[r2SCAN+rVV10] a-C-Si-N-H (29 at.% Si, 19 at.% N and 8 at.% H, balance C, 2.088 g/cm3) (remark: a learned potential made the glass): Young's modulus = 134 GPa, mean coordination = 3.28, mean nearest-neighbour bond distance = 1.727 Å, formation energy = 0.0665 eV atom⁻¹, hydrostatic pressure = -3.3 GPa
[r2SCAN+rVV10] a-Si–B–C–N (16 at.% Si, 8 at.% B, 57 at.% C and 19 at.% N, 2.788 g/cm3) (remark: a learned potential made the glass): Young's modulus = 308 GPa, mean coordination = 3.36, mean nearest-neighbour bond distance = 1.594 Å, formation energy = 0.0212 eV atom⁻¹, hydrostatic pressure = 3.2 GPa
[r2SCAN+rVV10] amorphous H46C27Si17O10 at 2.289 g/cm³ (remark: a learned potential made the glass): Young's modulus = 124 GPa, mean nearest-neighbour bond distance = 1.744 Å, formation energy = -0.441 eV atom⁻¹, hydrostatic pressure = 13 GPa
[r2SCAN+rVV10] a-B0.26C0.65N0.09 (2.382 g/cm3) (remark: a learned potential made the glass): Young's modulus = 299 GPa, mean coordination = 3.28, mean nearest-neighbour bond distance = 1.501 Å, formation energy = 0.263 eV atom⁻¹, hydrostatic pressure = 3.4 GPa
[r2SCAN+rVV10] amorphous N50Si40C10 at 3.084 g/cm³ (remark: a learned potential made the glass): Young's modulus = 280 GPa, mean coordination = 3.47, mean nearest-neighbour bond distance = 1.740 Å, formation energy = -0.792 eV atom⁻¹, hydrostatic pressure = -0.44 GPa
[r2SCAN+rVV10] a-C (3.324 g/cm3) (remark: a learned potential made the glass): Young's modulus = 883 GPa, mean coordination = 3.89, mean nearest-neighbour bond distance = 1.532 Å, formation energy = 0.592 eV atom⁻¹, hydrostatic pressure = 11 GPa
[r2SCAN+rVV10] amorphous C79Si12B9 at 3.038 g/cm³ (remark: a learned potential made the glass): Young's modulus = 489 GPa, mean coordination = 3.85, mean nearest-neighbour bond distance = 1.649 Å, formation energy = 0.548 eV atom⁻¹, hydrostatic pressure = 7.0 GPa
[r2SCAN+rVV10] amorphous Si63H37 at 2.067 g/cm³ (remark: a learned potential made the glass): Young's modulus = 74.6 GPa, mean coordination = 3.99, mean nearest-neighbour bond distance = 2.327 Å, formation energy = 0.197 eV atom⁻¹, hydrostatic pressure = 3.8 GPa
[r2SCAN+rVV10] amorphous C65B35 at 2.121 g/cm³ (remark: a learned potential made the glass): Young's modulus = 239 GPa, mean coordination = 3.44, mean nearest-neighbour bond distance = 1.551 Å, formation energy = 0.448 eV atom⁻¹, hydrostatic pressure = -2.0 GPa